Simulation summary

PET-OMat-S (machine-learned potential) gives Sr2BiTaO6 (space group Fm-3m) (remark: without LO-TO splitting) a top zone-centre optical mode of 813 cm^-1.
r2SCAN predicts that triclinic YLaO4 (space group P1, no. 1) (+4.5% biaxial strain in the (010) plane, other dimensions held) (remark: without LO-TO splitting) has a top zone-centre optical mode of 828 cm^-1.
MACE-MPA-0 (machine-learned potential) predicts that tetragonal Pd2TiHf3 (space group P4mm, no. 99) (-2.4% biaxial strain in the (001) plane, other dimensions held) (remark: without LO-TO splitting) has a top zone-centre optical mode of 254 cm^-1.
r2SCAN gives orthorhombic Ag2CaGeS4 (space group I222, no. 23) (+0.75% uniaxial strain along [100]) (remark: without LO-TO splitting) a top zone-centre optical mode of 387 cm^-1.